first intermediate in the aqueous oxidation of the Si-Si bond of SiH2(OH)-SiH(SiH3)2 (a cluster model of silicon) by peracetic acid, 3 further explicit waters, etchant at 1 mol/L, multistep oxidation; at this point: adduct | B3LYP-D4/C-PCM | Si–Si(leaving group) distance 2.382 Å
first transition state in the aqueous cleavage of the Si-Si bond of Si(SiH3)F2-SiH3 (a cluster model of silicon) by HF, 6 further explicit waters, etchant at 1 mol/L, associative path; at this point: Si-F forms | B3LYP-D4/C-PCM | Si–Si(leaving group) distance 2.345 Å | imag. freq. (abs. value) 43 cm^-1 | Si-F distance (forming bond) 2.374 Å | ∠(incoming group···central atom–leaving group) 79 deg
reaction SiCl(CH₃)₃(g) + Si₂H₆(g) → CH₃SiCl(CH₃)SiH₃(g) + SiH₃CH₃(g) | ωB97X-D3(BJ) | Si-Si distance (new bond in the first product) 2.33 Å | Si-Si Mayer bond order (new bond in the first product) 0.93 | partial charge on the reaction-site silicon of the first product (Hirshfeld) 0.29 e | newly formed Si–C bond distance in product 2 1.87 Å | Mayer bond order between the newly bonded Si and C atoms in the second product 1.10 | charge on the silicon centre in the second product by Hirshfeld partitioning 0.31 e
first transition state in the aqueous oxidation of the Si-Si bond of SiH2F-SiH3 (a cluster model of silicon) by H2O2, 3 further explicit waters, etchant at 1 mol/L, multistep oxidation; at this point: Si-O forms and 2 H transfers | B3LYP-D4/C-PCM | Si–Si(leaving group) distance 2.358 Å | imag. freq. (abs. value) 508 cm^-1 | Si-O distance (forming bond) 1.919 Å | ∠(incoming group···central atom–leaving group) 92 deg